Simulation summary

According to PET-OMat-S (machine-learned potential), tetragonal IrRhSn4 [P4/mmm] has a c44 of 21.12 GPa, a Hill-averaged Poisson ratio of 0.398, a longitudinal acoustic velocity (polycrystalline average) of 3.715 km s⁻¹, a polycrystalline transverse sound velocity of 1.529 km s⁻¹ and a θD from elastic constants of 183.6 K. At the MACE-MPA-0 (machine-learned potential) level, hexagonal Zr4PbC2Se [P-6m2] (fixed Zr4SnC2Se cell) shows a c44 of 80.11 GPa, a Hill-averaged Poisson ratio of 0.278, a longitudinal acoustic velocity (polycrystalline average) of 5.661 km s⁻¹, a polycrystalline transverse sound velocity of 3.141 km s⁻¹ and a θD from elastic constants of 402.8 K. According to PET-MAD-S 1.6 (machine-learned potential), tetragonal Sc2AuAl [P4/mmm] has a c44 of 62.04 GPa, a Hill-averaged Poisson ratio of 0.311, a longitudinal acoustic velocity (polycrystalline average) of 4.505 km s⁻¹, a polycrystalline transverse sound velocity of 2.361 km s⁻¹ and a θD from elastic constants of 292.8 K. According to PET-MAD-S 1.6 (machine-learned potential), CaYCu2Sn2 [P-3m1] has a c44 of 36.47 GPa, a Hill-averaged Poisson ratio of 0.228, a longitudinal acoustic velocity (polycrystalline average) of 4.158 km s⁻¹, a polycrystalline transverse sound velocity of 2.468 km s⁻¹ and a θD from elastic constants of 287.9 K. At the GFN1-xTB (tight binding) level, tetragonal CSi4 [I41/amd] shows a c44 of 77.51 GPa, a Hill-averaged Poisson ratio of 0.283, a Vickers hardness (empirical model) of 9.143 GPa, a longitudinal acoustic velocity (polycrystalline average) of 9.105 km s⁻¹, a polycrystalline transverse sound velocity of 5.010 km s⁻¹ and a θD from elastic constants of 645.0 K. At the PET-OMat-S (machine-learned potential) level, ScIrSi3 [I4mm] shows a c44 of 38.72 GPa and a Hill-averaged Poisson ratio of 0.383. According to PET-OMat-S (machine-learned potential), Li3AgSc8Ni4 [I4/mmm] has a c44 of 35.06 GPa, a Hill-averaged Poisson ratio of 0.279, a longitudinal acoustic velocity (polycrystalline average) of 4.995 km s⁻¹, a polycrystalline transverse sound velocity of 2.766 km s⁻¹ and a θD from elastic constants of 347.1 K. According to PET-OMat-S (machine-learned potential), tetragonal La2RhPdB2N2 [P-4m2] has a c44 of 65.28 GPa, a Hill-averaged Poisson ratio of 0.317, a longitudinal acoustic velocity (polycrystalline average) of 5.447 km s⁻¹, a polycrystalline transverse sound velocity of 2.822 km s⁻¹ and a θD from elastic constants of 387.0 K. According to DFT (LDA), cubic PuSi3 [Pm-3m] (remark: not the ground state) has a c44 of 99.40 GPa, a largest atomic spin magnetic moment of 3.869 μB, a Hill-averaged Poisson ratio of 0.179, a longitudinal acoustic velocity (polycrystalline average) of 5.253 km s⁻¹, a polycrystalline transverse sound velocity of 3.283 km s⁻¹ and a θD from elastic constants of 432.2 K. According to PET-OMat-S (machine-learned potential), rhombohedral ordered LiMg0.5Zn0.5N [R3m] has a c44 of 97.26 GPa, a Hill-averaged Poisson ratio of 0.199, a longitudinal acoustic velocity (polycrystalline average) of 7.698 km s⁻¹, a polycrystalline transverse sound velocity of 4.718 km s⁻¹ and a θD from elastic constants of 715.0 K. According to MACE-MPA-0 (machine-learned potential), rhombohedral ScPd2Ga4 [R-3m] has a c44 of 23.87 GPa, a Hill-averaged Poisson ratio of 0.369, a longitudinal acoustic velocity (polycrystalline average) of 4.122 km s⁻¹, a polycrystalline transverse sound velocity of 1.877 km s⁻¹ and a θD from elastic constants of 244.0 K. According to SevenNet-0 (machine-learned potential), rhombohedral SrPbF6 [R-3] has a c44 of 33.50 GPa, a Hill-averaged Poisson ratio of 0.218, a longitudinal acoustic velocity (polycrystalline average) of 3.438 km s⁻¹, a polycrystalline transverse sound velocity of 2.064 km s⁻¹ and a θD from elastic constants of 247.6 K.